Crystal & Case & Functional & Remark & Relative weight of the specified vibration in the band [%] \\
\hline
a-SiO$_{2}$ (4.1 OH/nm²) & band of the rock of CH3 bonded to Si (2 modes per cell) at the reacting site after the step O-H* + SiMe2(NMe2)2 → O-SiMe(NMe2)2* + CH4, 1.5 nm² supercell & r²SCAN+rVV10 & one small patch, and a learned potential made the glass; the product may have lower forms & 53 \\